Computed values

## Pca2_1 Hf0.5Zr0.5O2 (100) slab in vacuum (6 cation layers), c as the polar axis, Hf and Zr alternating plane by plane, 1 O removed from each face of the 26 Å² slab cell with 2 Cl added for each one
r2SCAN+rVV10 results
remark: not checked against measurements
mid-film polar off-centering as a proportion of bulk, measured along the bulk off-centering direction: 104 %
abs. IP polar displacement, cations vs. anions, film center: 0.301 Å
out-of-plane cation displacement relative to the anions at the slab centre (towards the positive face): 0.006 Å

## Pca2_1 ZrO2 (010) slab in vacuum (4 cation layers), c-axis polarization, substitution of 2 F for one O on both sides of the slab (2 per side, cell area 27 Å²)
r2SCAN+rVV10 results
remark: not checked against measurements; it may have no barrier to the lower form; only metastable
mid-film polar off-centering as a proportion of bulk, measured along the bulk off-centering direction: 115 %
abs. IP polar displacement, cations vs. anions, film center: 0.332 Å
mid-film cation–anion polar displacement (out-of-plane magnitude): 0.023 Å

## a free-standing (111) film of 5 cation layers cut from polar orthorhombic (Pca21) HfO2, polar axis c, with 4 × (O replaced by 2 F) on each face per 45 Å² cell
r2SCAN+rVV10 results
remark: not checked against measurements
mid-film polar off-centering as a proportion of bulk, measured along the bulk off-centering direction: 73 %
abs. IP polar displacement, cations vs. anions, film center: 0.213 Å
out-of-plane cation displacement relative to the anions at the slab centre (towards the positive face): 0.064 Å